DFT results

rev-vdW-DF2 gives the reaction Ni(dmap)2* → Ni(CH3N(CH3)CHCH(CH3)O)(dmap)* + H* on Ni/Si-terminated NiSi(111) precovered with 3.9 CH3 per nm² (1.54 nm² cell, dmap: 1-dimethylamino-2-propoxide) (remark: this method missed its lab check on clean surfaces' barriers; the layer rearranges into a higher form than its reference, and a lower one may exist) a TS energy vs. gas-phase reactant of -0.52 eV.
PBEsol on rescaled r2SCAN geometries predicts that an added helium atom in amorphous Ta2N (single-cell value without ZPE, topmost saddle of the optimal percolation path, neighbors Ta (1.82 Å), Ta (2.05 Å), Ta (2.19 Å)) (remark: not checked against measurements; a most stable site has a host atom moved to another place, and a lower one may have been missed; one hop may have a higher saddle; for H in metallic glasses such barriers are mostly above the measured ones; a learned potential made the glass) has a diffusion activation energy of 2.58 eV.